Calculated properties

Na3Cu2FeO6 (C2/m) was studied in r2SCAN+U with independent particles and r2SCAN+U's gap, where absorption reaches 1 per μm (remark: by direct transitions alone, 0.75 eV above the indirect gap), where its absorption onset (α = 1 μm⁻¹) equals 1.47 eV. NaZn(OH)3 (P42bc) (gap: HSE06, wavelength: 589, thickness: 500) was studied in r2SCAN+rVV10 with independent particles and HSE06's gap, where absorption reaches 1 per μm (remark: by direct transitions alone, 0.11 eV above the indirect gap), where its absorption onset (α = 1 μm⁻¹) equals 5.37 eV. Within r2SCAN with independent particles and HSE06's gap, where absorption reaches 1 per μm, smirnite (Bi2O2(TeO3)) (gap: HSE06, wavelength: 589, thickness: 500) is found to have an absorption onset (α = 1 μm⁻¹) of 3.68 eV. Within r2SCAN with independent particles and G0W0's gap, where absorption reaches 1 per μm, ZnTe (F-43m) (gap: G0W0, wavelength: 589, thickness: 100) is found to have an absorption onset (α = 1 μm⁻¹) of 2.65 eV.